Simulation summary

Task: estimate the r2SCAN + spin-orbit coupling result for Pd3S (Cmcm) (r²SCAN geometry, b < c < a setting).
Answer: areal ballistic conductance for transport normal to the (001) plane 0.203 ×10¹⁵ S/m², areal ballistic conductance for transport normal to the (100) plane 0.312 ×10¹⁵ S/m², areal ballistic conductance for transport normal to the (010) plane 0.176 ×10¹⁵ S/m², areal ballistic conductance for transport normal to the (110) plane 0.248 ×10¹⁵ S/m², areal ballistic conductance for transport normal to the (101) plane 0.257 ×10¹⁵ S/m² and areal ballistic conductance for transport normal to the (011) plane 0.182 ×10¹⁵ S/m²

Task: estimate the PBE0-D3(BJ) on r2SCAN+rVV10 geometries result for one NO molecule in a-Si4O5N2 (most stable location in one simulation box, center-to-nearest-atom distance in undisturbed glass: 2.94 Å, shortest contact: N···O 2.77 Å) (remark: not checked against measurements; a learned potential made the glass; the search can miss sites where the gas takes an electron or reacts).
Answer: E_sol (vs. free gas, < 0 if bound) -0.28 eV

Q: What does DFT-r2SCAN give for a single-layer SnS sheet with the SnS-type lattice (-2% biaxial strain, nonpolar reference structure in the polar cell) (remark: not checked against measurements)?
A: The energy measured from that of the polar phase is 163.59 meV per 4-atom cell.

Task: estimate the ωB97M-V/SMD//B3LYP-D4 result for the fourth transition state in the aqueous cleavage of the In-O bond of In(OH)2(H2O)-OIn(OH)2(H2O) (a cluster model of In2O3) by H3PO4 (3 further explicit waters, etchant at 1 mol/L, a path on which the metal first binds the new group; at this point: In-O breaks).
Answer: In(central)–O(leaving) Wiberg index 0.08, IAO charge on the central In atom 1.59 e and IAO charge on the leaving O -0.90 e

Task: estimate the rev-vdW-DF2//r2SCAN+rVV10 result for the reaction MoF5* + H2 → MoHF4* + HF on AlN(0001) with its topmost Al atoms 75% NH2-capped and 25% NH3-capped, following MoF6 chemisorption via N-H* + MoF6 → N-MoF5* + HF (supercell area of 1.00 nm²) (remark: not checked against measurements; a lower path may exist; the polar slab has an unscreened field; the precursor's own reaction is doubtful; the reference surface relaxed to a lower form).
Answer: activation energy from the adsorbed state 1.28 eV and energy of the transition state with respect to the separated reactants 1.20 eV

Task: estimate the DFT-HSE06 result for Sc3As2 (Pnma) (r2SCAN structure, axes b < a < c).
Answer: ⟨vF⟩ 2.84 ×10⁵ m/s

Task: estimate the ωB97M-V//PBE0-D3(BJ) result for the gas-phase reaction Ru(EtCp)Et(CO)2 + NH3 → RuEt(NH2)(CO)2 + EtCpH (remark: not checked against measurements; the saddle lies below the separated products; the barrier from the reactants' complex may be much higher).
Answer: Δ‡H (one step, 298 K, from separated reactants) 162.6 kJ/mol, Δ‡G (one step, 298 K, 1 bar, from separated reactants) 210 kJ/mol, Δ‡G (one step, 500 K, 1 bar, from separated reactants) 243 kJ/mol and Δ‡G (one step, 700 K, 1 bar, from separated reactants) 276 kJ/mol

Task: estimate the RPBE on r2SCAN geometries result for one impact of a neutral 56 eV Ar atom on (0001) facet of a graphite crystal (incident along the normal, on a line that passes 0.70 Å from C at the top and 0.72 Å from C at the top, slab at 0 K, at the moment of the greatest force on the projectile) (remark: not checked against measurements; one trajectory, not a mean).
Answer: potential energy relative to the slab at rest and the projectile at infinity 24.96 eV

Q: What does DFT-r2SCAN give for interstitial Na in beta-Si3N4 (P63/m)?
A: The Bader charge on Na for defect charge state q = +1 is 0.85 e.

Q: What does rev-vdW-DF2//PBE0-D3(BJ) give for the gas-phase reaction Al(CH3)2I → Al(CH2)I + CH4 (remark: the same calculation in ωB97M-V missed its lab check on main-group barriers)?
A: The activation enthalpy at 298 K (one step) is 298.4 kJ/mol.

Task: estimate the DFT-HSE06 result for T2-molybdenum borosilicide (r2SCAN-relaxed structure).
Answer: ⟨vF⟩ 5.45 ×10⁵ m/s

Task: estimate the DFT-r2SCAN result for an In atom (bonded to 6 O at 2.10 to 2.34 Å) in amorphous indium gallium zinc oxide with an atomic ratio of In:Ga:Zn = 1:3:2 (pristine, quenched model 3) (remark: such values missed their lab check, which had only other elements; a learned potential made the glass).
Answer: ¹¹⁵In quadrupolar coupling constant C_Q 261 MHz and quadrupolar asymmetry 0.62